DFT results

PBEsol on r2SCAN geometries run on Ni atom dissolved interstitially in amorphous In2O3, averaged over the lowest-energy site in each cell (remark: not checked against measurements; a learned potential made the glass; charge or spin leaves the guest in some cells; an electronic state is unsure; this method may prefer other sites) finished: (3+/2+) defect level above the top of the valence band = 0.52 eV